compound	theory	Cd-I bond length to the leaving ligand in the reactant [Å]	overall Wiberg-Mayer bond order between the leaving ligand and the rest of the complex	relaxed stretching force constant of the bond being broken [N/m]	Bader charge of the leaving ligand in the reactant [e]	electronic dissociation energy to unrelaxed fragments [kJ/mol]
the gas-phase reaction CdI → Cd + I	PBE0-D3(BJ)	2.688	0.59	104	-0.43	137